DFT results

| Crystal | Symmetry | Case | Method | Sr d character at the valence band maximum of the free-standing monolayer [%] | Relative Bi-s weight at the conduction band edge of the isolated layer [%] | Bi p contribution to the monolayer conduction band minimum [%] | Relative O-s weight at the conduction band edge of the isolated layer [%] | O p contribution to the monolayer conduction band minimum [%] | Relative Sr-s weight at the conduction band edge of the isolated layer [%] |
|---|---|---|---|---|---|---|---|---|---|
| SrBi₂O₄ | No. 12 | orbitals: Bi O Sr | r2SCAN+rVV10 | 1 | 0.00 | 66 | 13 | 13 | 0.00 |